First-principles data

| Crystal | System | Theory | Remark | E<sub>t</sub> − E<sub>v</sub> (+2/+1), GaN [eV] |
|---|---|---|---|---|
| oxygen vacancy (V_O) in the vicinity of the Al<sub>2</sub>O<sub>3</sub>/GaN(0001) interface | interface 1: amorphous Al<sub>2</sub>O<sub>3</sub> on the (0001) Ga-terminated face of GaN, site 0.8 Å into the Al<sub>2</sub>O<sub>3</sub>, bonded to 2 Al + 1 Ga | r2SCAN | one site in one model; a metastable level in HSE06; a lower structure may be missing; the same calculation in HSE06 missed its lab check | 1.62 |
| N dangling bond (backed by three Ga) with S in place of the N near the interface of SiO2 on the polar faces of GaN | 1.0 Å from the SiO<sub>2</sub>/N-face GaN(000-1) interface (interface 2), on the GaN side | HISS | one site in one model; the defect moves or rebonds away from this site; the same calculation in HSE06 missed its lab check | 0.10 |